{"compound": "Fe8N", "system": "film, in (101) orientation,, about 8 Å thick, with Co for the outermost Fe", "method": "PBEsol", "mean distance to the nearest neighbour [Å]": 1.988, "height between the outermost atoms [Å]": 6.421, "distance from a replaced site to the nearest atom of the rest of the film [Å]": 1.779}
{"compound": "Pt7Cu", "space_group": "Fm-3m", "system": "zirconium substituting for platinum (next to 12 Pt), 1 in 28", "method": "PBEsol", "density of states within about 0.4 eV of the Fermi level [states/eV per atom]": 1.052}
{"compound": "CaSn2Bi2(10-11) surface", "space_group": "R-3m", "system": "11.6 Å film", "method": "r²SCAN", "surface energy [J/m2]": 0.73}
{"compound": "RbAlS2", "space_group": "C2", "system": "neutral vacant rubidium site, 32-atom cell, from the pure elements", "method": "PET-OMat-S+D3(BJ) (machine-learned potential)", "formation energy [eV]": 3.09}
{"compound": "ZrTiSnS6", "space_group": "R3", "system": "two-dimensional (2D) nanosheet, 1 layer", "method": "r2SCAN+D3(BJ)", "remark": "doubtful", "cleavage energy [J/m2]": 0.33}
{"compound": "Pd4AuSn(1 1 0) surface", "space_group": "C2/m", "system": "14.2 Å film", "method": "optPBE-vdW", "remark": "doubtful: it includes the strain energy of another functional's geometry", "surface energy [J/m2]": 1.44}
{"compound": "SrAuIn(1 0 0) surface", "space_group": "Pnma", "system": "11.5 Å film", "method": "HSE12s", "remark": "doubtful: it includes the strain energy of another functional's geometry", "surface energy [J/m2]": 0.82}
{"compound": "CaLaPd4Ga2", "system": "film, in (11-20) orientation,, about 9 Å thick, with Ba for the outermost Ca", "method": "HSE06", "remark": "doubtful: this k-mesh is coarse for a metal", "work function [eV]": 2.98}
{"compound": "Nb2Mo4IrAl", "space_group": "Pm", "system": "neutral carbon in an interstitial position, 32-atom cell, from the pure elements", "method": "HSE06", "remark": "doubtful: it includes the strain energy of another functional's geometry", "formation energy [eV]": 0.82}
{"compound": "Sc6Ge2PS3", "space_group": "P-1", "system": "Cl substituting for S (site 2 of 2), 1 in 9", "method": "r²SCAN", "substitution energy [eV]": 1.08}
{"compound": "HgTl4S2(1 0 0) surface", "space_group": "P-1", "system": "3.9 Å film", "method": "r²SCAN", "mean distance to the nearest neighbour [Å]": 2.850, "distance between the film's outermost nuclei [Å]": 3.000, "shortest distance between two atoms [Å]": 2.749}
{"compound": "TaW2Mo2", "space_group": "R-3m", "method": "r2SCAN+SOC", "formation energy [eV/atom]": -0.07}
{"compound": "MgCd5HgTe7", "space_group": "P1", "system": "iodine substituting for tellurium (site 5 of 7), 1 in 14", "method": "WC", "remark": "doubtful: it includes the strain energy of another functional's geometry", "substitution energy [eV]": 0.47}
{"compound": "Hf3Ti3C2N4", "space_group": "P4mm", "method": "HSE12s", "density of states within about 0.4 eV of the Fermi level [states/eV per atom]": 0.228}
{"compound": "AuCoS2(0 1 0) surface", "space_group": "P2/c", "system": "16.6 Å film", "method": "HSEsol", "ionization energy [eV]": 5.41}
{"compound": "Sc2InN3(1 0 0) surface", "space_group": "P4/nmm", "system": "9.6 Å film", "method": "MS-B86bl", "electron affinity [eV]": 3.23}